Task: estimate the r2SCAN on HSE06 geometries result for the vacancy-F pair (VSi–FO) in sinoite (disilicon dinitride oxide) (charge -2, spin 1/2, about C1 symmetry, nucleus: Si with 3 N at 1.63 to 1.79 Å and 1 O at 1.66 Å, 4.46 Å from the atom with the most spin).
Answer: net unpaired spin inside the atomic Voronoi polyhedron 0.006 electrons

Q: What does DFT-HSE06 give for the O self-interstitial (O_i) in hexagonal lanthanum oxide (charge +1, spin 1/2, about Ci symmetry, nucleus: La with 7 O at 2.28 to 2.73 Å, 2.55 Å from the atom with the most spin, mean of 2 alike) (remark: this charge is never the stable one)?
A: The net unpaired spin inside the atomic Voronoi polyhedron is 0.009 electrons, the site-projected net spin of s character (PAW sphere) is 0.001 electrons, the p-orbital spin population in the atom's PAW sphere is 0.008 electrons, the d contribution to the site's PAW-sphere spin magnetisation is -0.001 electrons and the f-electron spin density integrated over the atomic PAW sphere is 0.001 electrons.

Task: estimate the DFT-r2SCAN result for an O atom (bonded to 2 In and 2 Ga; 3.17 Å from the defect) at an O vacancy holding one H (charge +1; as H on metal; the missing O was bonded to 1 In, 1 Ga and 1 Zn; nearest metals Zn at 1.8 Å, Ga at 2.2 Å, In at 2.2 Å, Ga at 3.2 Å and Zn at 3.7 Å) in a-InGaZnO4 at a low density of 4.75 g/cm³ (remark: such values missed their lab check; a learned potential made the glass).
Answer: ¹⁷O QCC (C_Q) 3.62 MHz and EFG asymmetry parameter η 0.16

Q: What does LAK on r2SCAN geometries give for an In atom (neighbours O at 2.06, 2.12 and 2.12 Å; nearest metal In at 3.26 Å; 3.37 Å from the defect) with the most spin in its sphere at an O vacancy holding one H (charge 0; as H on metal; the missing O was bonded to 2 In and 1 Ga; nearest metals Ga at 1.9 Å, In at 2.2 Å, In at 2.3 Å, In at 3.4 Å and In at 3.5 Å) in amorphous In-Ga oxide (In:Ga = 2:1) (remark: a learned potential made the glass; this form is never the stable one in HSE06)?
A: The spin-up minus spin-down s-electron count in the atomic PAW sphere is 0.178 electrons, the p-orbital spin population in the atom's PAW sphere is 0.098 electrons and the net spin of d character in the atom's projector augmented-wave sphere is -0.001 electrons.

Q: What does DFT-r2SCAN give for polar orthorhombic (Pca21) Hf0.5Zr0.5O2 with B on 6.25% of the cation sites and compensating vacancies on 1.56% of the O sites (stress-free, one quasi-random Hf15Zr15B2O63 cell, lowest unconstrained path found for polarization reversal in 32 formula units) (remark: not checked against measurements)?
A: The polarization switching barrier is 67.0 meV per formula unit.

Q: What does DFT-HSE06 give for an interstitial Fe atom (Fe_i) in tungstenite (tungsten disulfide) in P6_3/mmc (remark: a lower state may be missing; this method missed its lab check)?
A: The q_min (lowest stable charge state) is 0.00 e.

Q: What does r2SCAN-D4//ωB97X-D3(BJ) give for the gas-phase ion-pair formation e⁻ + SiF4(NHMe2) → SiF3(NHMe2)⁺ + F⁻ + e⁻ (remark: not checked against measurements)?
A: The thermochemical onset at 0 K is 8.54 eV.

Task: estimate the RPBE on r2SCAN geometries result for Zr on Cu's site at the top of the slip by 1/6[11-2] on (111) in copper in Fm-3m (remark: not checked against measurements).
Answer: segregation energy at the site closest to the fault plane (negative = bound) -0.112 eV

Q: What does r2SCAN+rVV10//rev-vdW-DF2 give for rutile ruthenium dioxide (remark: open d shells are described poorly without a U; only collinear orders in a small cell were searched)?
A: The total magnetization per formula unit is 0.00 μB and the largest atom-resolved magnetic moment is 0.99 μB.

Task: estimate the rev-vdW-DF2 result for MgCp2 adsorbed on Mo(110), with half a layer of O in threefold hollows (2×1) (non-dissociative adsorption, θ = 0.89 nm⁻²) (remark: partly dissociated, with a bond stretched by over 18%).
Answer: shortest Mg_ads–O_surf bond distance 2.07 angstrom

Q: What does rev-vdW-DF2 on r2SCAN+rVV10 geometries give for S/h-BN (one atom on a free-standing monolayer with a single N vacancy) (the relaxed defect's two sides differ, and one is called the upper) (remark: barely checked against measurements)?
A: The energy released on binding the free atom at its most stable site is 5.93 eV and the energy relative to an adatom on the pristine sheet (at its deepest site) is -4.96 eV.

Task: estimate the HSE06 ΔSCF on r2SCAN geometries result for a Zn atom (neighbours O at 1.94, 1.98 and 2.11 Å; H at 1.63 Å; nearest metal Ga at 3.00 Å; 1.63 Å from the defect) at an O vacancy holding one H (charge -1; as H on metal; the missing O was bonded to 1 In, 1 Ga and 2 Zn; nearest metals Ga at 1.5 Å, Zn at 1.9 Å, Zn at 2.6 Å, In at 2.7 Å and Ga at 3.6 Å) in amorphous In-Ga-Zn-O (In:Ga:Zn = 1:3:2) (remark: not checked against measurements; a learned potential made the glass; it may ionize in a larger cell; metals trap two of the electrons, and in HSE06 such forms are almost never as stable as charge +1; without the cell's charged background, about 0.2 eV higher per unit of positive charge).
Answer: EB(Zn 2p) − ⟨EB(Zn 2p, defect-free film)⟩ 0.08 eV